Q: What does MACE-MPA-0 (machine-learned potential) give for Al2InSb3 [I-4m2]?
A: The volume is 31.8 Å³/atom.

Q: What does hybrid DFT (HSE06) give for SnPd5P [P4/mmm]?
A: The density of states within about 0.2 eV of the Fermi level is 0.372 states/eV per atom.

Task: estimate the MACE-MPA-0 (machine-learned potential) result for GaFe2Ti3 [P4/mmm].
Answer: shear modulus (Hill average) 61.62 GPa, Young's modulus (Hill average) 162.7 GPa, elastic constant C11 235.6 GPa, elastic constant C12 85.06 GPa, elastic constant C13 128.0 GPa and elastic constant C33 201.5 GPa

Q: What does hybrid DFT (HSE06) give for Mg2SrAs2O8 [R-3]?
A: The mean electron mass is 0.41 m_e.

Task: estimate the hybrid DFT (HSE06) result for InScGd2O [P4/mmm] (remark: not the ground state).
Answer: energy of formation -1.45 eV/atom

Task: estimate the DFT (r2SCAN) result for TiW3 [Pmm2] (remark: doubtful).
Answer: density of states within about 0.2 eV of the Fermi level 0.836 states/eV per atom

Task: estimate the r²SCAN+D3(BJ) result for Mo3TaS4Se4 [P3m1].
Answer: bulk modulus 55 GPa

Task: estimate the mBEEF result for InZnNbHf [P4mm].
Answer: volume 18.2 Å³/atom